Compound, Symmetry, System, Functional, Remark, Result
TaN, P-6m2, "helium trapped by the tantalum vacancy, He with 6 N and 8 Ta neighbors, including vacancy formation, chemical potentials from gaseous He and pure Ta", PBEsol on rescaled r2SCAN geometries, not checked against measurements, solution energy (without zero-point energy) 4.72 eV; solution energy (with zero-point energy from r2SCAN) 4.82 eV
NiSi, Pnma, Ru_i, optB86b-vdW on r2SCAN geometries, not checked against measurements; it pushes an atom of Ni off its site, solution energy (against bulk Ru) 0.64 eV
TaC, Fm-3m, "Ag_Ta, chemical potentials bounded by the elemental phases or spontaneous vacancy formation, competing compounds not considered", r²SCAN, not checked against measurements, "solution energy (Ta-rich, Ag from bulk Ag) 4.76 eV; solution energy (C-rich, Ag from bulk Ag) 4.13 eV"
interstitial Ir atom in fluorinated silicate glass (SiOF) containing 7% F, -, "charge q = +3, EF − E_VBM = Eg/2, mean of the per-cell minimum-energy sites", HSE06 on r2SCAN geometries, not checked against measurements; the glass is a bond-switching model, solution energy (against a free Ir atom) 4.73 eV
TiC, Fm-3m, Co on C's site, r²SCAN, not checked against measurements, solution energy (against bulk Co and diamond) 4.32 eV
interstitial In atom in organosilicate glass (SiCOH) with one methyl per three Si atoms, -, "charge q = +1, EF − E_VBM = Eg/2, mean of the per-cell minimum-energy sites", DD-PBE0 on r2SCAN geometries, not checked against measurements; the glass is a bond-switching model, solution energy (against a free In atom) -1.89 eV
ZrB2, P6/mmm, "copper-on-boron substitution, rich conditions defined by equilibrium with the elemental solids or by vacancy formation energies falling to zero, other intermetallic or compound phases disregarded", RPBE on r2SCAN geometries, not checked against measurements; may not be converged with the cell's size, "solution energy (Zr-rich, Cu from bulk Cu) 1.01 eV; solution energy (B-rich, Cu from bulk Cu) 2.51 eV"
"a-SiO2 (1 OH per 6 Si, Si36O75H6 supercell)", -, "one CH4 molecule, deepest energy well in a single cell, centered 3.13 Å from the closest atom of the undisturbed matrix, with a closest contact of 2.43 Å between H and O", PBE0-D3(BJ) on r2SCAN+rVV10 geometries, not checked against measurements; the glass is a bond-switching model, "solution energy (from the free gas, negative if bound) -0.25 eV"
Si2N2O in non-crystalline form, -, "one Ne atom, deepest energy well in a single cell, centered 2.45 Å from the closest atom of the undisturbed matrix, with a closest contact of 2.51 Å between Ne and O", r2SCAN on r2SCAN+rVV10 geometries, not checked against measurements; a learned potential made the glass, "solution energy (from the free gas, negative if bound) 0.20 eV"
CoAl, Pm-3m, "Cl_i, most favorable position, Cl surrounded by 4 Co and 2 Al atoms, supplied by HCl decomposition with H2 evolution", r²SCAN, "not checked against measurements; run without spin, though r2SCAN would give the crystal moments; the small cell strains the interstitial, raising its energy", solution energy (without zero-point energy) 8.68 eV; solution energy (with zero-point energy) 8.71 eV
single Ir atom inserted into an organosilicate glass network (SiCOH) with a 2:3 ratio of methyl groups to Si atoms, -, "charge state q = 0, lowest-energy site per supercell, averaged over supercells", HSE06 on r2SCAN geometries, not checked against measurements; the glass is a bond-switching model, solution energy (against a free Ir atom) -2.54 eV
ZrN, Fm-3m, Si_i, PBEsol on r2SCAN geometries, not checked against measurements; it pushes an atom of N off its site, solution energy (against bulk Si) 7.18 eV